Calculated properties

r2SCAN predicts that ordered Ba<sub>0.5</sub>Sr<sub>0.5</sub>ZnSi [P-3m1, trigonal] (remark: without LO-TO splitting) has a highest phonon wavenumber at q = 0 (without LO–TO splitting) of 277 cm⁻¹.